Simulation summary

Task: estimate the DFT (LDA) result for VMoSSe3 in P3m1 (on the lattice of NbMoSSe3).
Answer: net spin moment 0.14 Bohr magnetons per atom

Q: What does hybrid DFT (HSE06) give for rhombohedral bismuth chromium aluminum oxide Bi2CrAlO6 in R3, #146 (same cell size and shape as Bi2CrGaO6)?
A: The net spin moment is 0.30 Bohr magnetons per atom.